At the harmonic transition-state theory on RPBE//rev-vdW-DF2 level, *HCHO → *CH2 + *O on CO*-precovered Mo(110), 12.5 CO* nm⁻² (supercell area of 1.12 nm²) (remark: any barrier to entering the layer is left out) shows a log10 of the reactive sticking coefficient at 300 °C, neglecting site blocking by the layer of -19.6.
At the harmonic transition-state theory on RPBE//rev-vdW-DF2 level, adsorbed Ru(acac)2(CO)2 → adsorbed Ru(acac)(CO)2 + adsorbed acac on Ru(10-15) pre-covered by CO at 5.9 nm⁻² (1.69 nm² cell, acac: acetylacetonate) (remark: any barrier to entering the layer is left out; DFT didn't follow the whole path; may be too fast, as any rise to the separated fragments isn't counted) shows a log10 of the reactive sticking coefficient at 300 °C, neglecting site blocking by the layer of -29.8.